Cr3Si-type Mo3Al: calculated and measured properties

Band gap
- measured: 0 eV (A15, a metal, no gap)
- calculated, HSE06 hybrid DFT: 0.00 eV
- calculated, GGA-PBEsol: 0.00 eV
- calculated, BLYP: 0.00 eV
- calculated, DFT-LDA: 0.00 eV
- calculated, rev-vdW-DF2: 0.00 eV
- calculated, r2SCAN meta-GGA: 0.00 eV
- calculated, SG4: 0.00 eV
- calculated, GGA-PBE: 0.00 eV
- calculated, revTPSS: 0.00 eV
- calculated, mBEEF: 0.00 eV
- calculated, PBEsol+DMFT: 0.00 eV
- calculated, LDA+SOC: 0.00 eV
- calculated, HISS: 0.00 eV
- calculated, v2-sregTM: 0.00 eV

Thermal expansion at 300 K
- measured: 7.7 10⁻⁶/K
- measured: 8 10⁻⁶/K (approximate)
- calculated, GGA-PBEsol: 5.847 10⁻⁶/K
- calculated, PET-OMAD-S (machine-learned potential): 6.075 10⁻⁶/K
- calculated, r2SCAN meta-GGA: 5.822 10⁻⁶/K

Lattice constant a
- measured: 4.95 Å (A15)
- measured: 4.96 Å (cP8)
- calculated, HSE06 hybrid DFT: 4.91 Å
- calculated, B3LYP: 4.969 Å
- calculated, optB88-vdW: 4.967 Å
- calculated, PBE0: 4.921 Å
- calculated, AM05: 4.915 Å
- calculated, r2SCAN meta-GGA: 4.949 Å
- calculated, vdW-DF-cx: 4.93 Å
- calculated, GGA-PBE: 4.968 Å
- calculated, GGA-PBEsol: 4.92 Å
- calculated, HSEsol: 4.89 Å
- calculated, DFT-LDA: 4.888 Å
- calculated, r2SCAN0: 4.911 Å
- calculated, revPBE: 4.984 Å
- calculated, PBE+D3: 4.915 Å

Resistivity at 300 K
- measured: 45.9 μΩ cm (293 K)
- calculated, GGA-PBEsol: 19.33 μΩ cm
- calculated, r2SCAN meta-GGA: 21.53 μΩ cm
- calculated, phonons alone in r2SCAN, at 300 K: 21.4 μΩ cm

Lattice thermal conductivity at 300 K
- measured: 32.1 W/(m K) (thermal conductivity)
- calculated, r2SCAN meta-GGA: 51 W/(m K)

Superconducting temperature
- measured: 0.58 K
- measured: 0.6 K (A15)
- calculated, anisotropic Eliashberg theory in PBEsol: 0 K
- calculated, r2SCAN meta-GGA: 0 K
- calculated, isotropic Eliashberg theory in PBEsol: 0 K